Calculated properties

r²SCAN-D4//ωB97X-D3(BJ) gives the gas-phase ligand-exchange reaction MoF5 + SiH2Cl2 → MoClF4 + SiH2ClF (remark: not checked against measurements) an enthalpy of the doublet transition state relative to the separated reactants at 298 K of 6.6 kJ mol⁻¹. PBE0-D3(BJ)//ωB97X-D3(BJ) gives the reaction of Zn(CH3)2 with Si2H6 to form Zn(SiH3)(CH3) and SiH3CH3 in the gas phase (remark: not checked against measurements) a H(TS) − H(separated reactants) at 298 K on the singlet (S = 0) surface of 139.0 kJ mol⁻¹. ωB97M(2)//PBE0-D3(BJ) gives the gas-phase reaction AsH2Cl → AsH + HCl (remark: not checked against measurements; the products need a change of spin) a ΔH‡ (298 K), one step of 237.3 kJ mol⁻¹. ωB97M(2)//ωB97M-V predicts that the gas-phase reaction NbH5 + NH3 → NbH4(NH2) + H2 (remark: not checked against measurements; the reactants first form a complex; the barrier from the reactants' complex may be much higher) has a one-step activation enthalpy at 298 K relative to the separated reactants of -50.8 kJ mol⁻¹. ωB97M-V//ωB97X-D3(BJ) gives the gas-phase oxidative addition MoCp2 + SiH2Cl2 → Mo(SiH2Cl)Cp2Cl (remark: this method missed its lab check on activation energies; spin-contaminated) a H(TS) − H(separated reactants) at 298 K on the singlet (S = 0) surface of 30.4 kJ mol⁻¹. ωB97M-V//ωB97X-D3(BJ) gives the gas-phase reaction C6H5NH2 + Si(NH2)4 → NH3 + Si(NH2)3(NHC6H5) (second reactant: a molecular model of an amino group; surface modeled: silicon nitride) (remark: not checked against measurements) a H(TS) − H(separated reactants) at 298 K on the singlet (S = 0) surface of 112.9 kJ mol⁻¹. r²SCAN-D4//PBE0-D3(BJ) predicts that the gas-phase reaction Bi(NHMe)3 → BiH(NHMe)2 + HN=CH2 (remark: not checked against measurements) has a ΔH‡ (298 K), one step of 160.7 kJ mol⁻¹. CCSD(T)//ωB97X-D3(BJ) predicts that the gas-phase ligand-exchange reaction WOCl4 + SiH2Cl2 → WH(O)Cl3 + SiHCl3 (remark: not checked against measurements; its basis overbinds saddles with such heavy atoms, so the barrier is probably too low) has a H(TS) − H(separated reactants) at 298 K on the singlet (S = 0) surface of 72.8 kJ mol⁻¹.